{"compound": "Y5Te", "space_group": "P4/mmm", "system": "P substituting for Te, 1 in 4", "method": "r2SCAN", "lattice constant a [angstrom]": 3.835, "c [angstrom]": 12.41, "mean distance between the dopant and its 8 nearest neighbours [angstrom]": 3.107, "ΔV/V (per-atom volumes) [%]": -1.729}